First-principles data

tantalum(IV) carbide (Fm-3m), Li diffusion by exchange with a vacancy, replacing tantalum, with a tantalum-site vacancy as its partner by r2SCAN (remark: this method missed its lab check; the lowest pair isn't fully relaxed; may not be converged with the cell's size) -> activation energy of diffusion at a fixed vacancy concentration 4.89 eV